Q: What does r2SCAN+rVV10 give for Pca2_1 ZrO₂:(Al,Si) with 6.25% Al and 3.12% Si on the cation sublattice and 1.56% charge-compensating V_O on the O sublattice (stress-free, Zr₂₉Al₂SiO₆₃ SQS supercell, one configuration) (remark: the polar phase is strongly distorted)?
A: The mean bond length of Al is 1.888 Å.